{"compound": "4H-SiC", "system": "Os(Si) defect, 4H polytype, charge +2, spin 1, on the quasi-cubic site of Si, about C3v symmetry, nucleus: Si with 4 C at 1.86 to 1.94 Å, 3.11 Å from the atom with the most spin, mean of 3 alike", "method": "DFT-HSE06", "remark": "the isotropic part lacks core polarization", "isotropic hyperfine constant a(²⁹Si) [MHz]": -19.8, "A_dip(²⁹Si) (A∥ = A_iso + 2A_dip) [MHz]": -2.97}
{"compound": "Si", "system": "Ga(Si)-Cr(i) pair, charge 0, spin 5/2, about C3v symmetry, nucleus: Si with 4 Si at 2.32 to 2.42 Å and 1 Cr at 2.50 Å, 2.5 Å from the atom with the most spin, mean of 3 alike", "method": "DFT-HSE06", "remark": "the isotropic part lacks core polarization", "isotropic hyperfine constant a(²⁹Si) [MHz]": 9.05, "A_dip(²⁹Si) (A∥ = A_iso + 2A_dip) [MHz]": 0.64}